ordered In0.5Ga0.5S0.25Se0.75 (No. 6) by HLE17 => electron band mass 0.20 m_0